First-principles data

formula	space group	theory	remark	atomic volume [A^3/atom]
Hg3AsS4Cl	P63mc	revPBE	it relaxed far from the starting structure	37.8